Calculated properties

Q: What does r²SCAN on HSE06 geometries give for Mg on Zr's site next to a vacancy of O in monoclinic ZrO2 (P21/c) (charge -1, spin 1/2, on the O site with 3 Zr at a mean 2.09 Å, about C1 symmetry, nucleus: Zr with 6 O at 2.04 to 2.26 Å, with the most spin)?
A: The net spin within the atom's Voronoi cell is 0.360 electrons.

Task: estimate the r2SCAN meta-GGA result for a Zn atom (bonded to 4 O; 3.71 Å from the defect) at an O vacancy with one H 2.4 Å away (charge -1; as H on metal; the missing O was bonded to 2 In, 1 Ga and 1 Zn; the metals nearest to the vacant site are In at 1.5 Å, In at 1.8 Å, Zn at 2.6 Å, Ga at 2.9 Å and Zn at 3.7 Å) in a-In–Ga–Zn–O with cation ratio In:Ga:Zn = 5:1:3 (remark: not checked against measurements; a learned potential made the glass; it may ionize in a larger cell; metals trap two of the electrons, and in HSE06 such forms are almost never as stable as charge +1; without the cell's charged background, about 0.2 eV higher per unit of positive charge; with the core hole its sign may differ).
Answer: Zn 1s binding energy shift without final-state effects, relative to the Zn average in the defect-free film -0.10 eV and initial-state chemical shift of the Zn 1s XPS binding energy from the same atom's defect-free value -0.19 eV